{"formula": "β-silicon carbide", "case": "W atom occupying a Si lattice site (W_{Si}), charge q = 0, 2S = 2, n_def = 1×10²⁰ cm⁻³", "xc": "HSE06 (partly with r2SCAN force constants) + T-matrix and Boltzmann transport", "remark": "the same calculation in r2SCAN missed its lab check; leaves out scattering by the defect's spin or reorientation; from a small supercell, whose images affect the defect strongly", "κ_lat at room temperature with the defects modeled as pure mass disorder [W/m-K]": 181, "lattice thermal conductivity κ_L at room temperature including only the force-constant perturbation of the defect [W/m-K]": 318}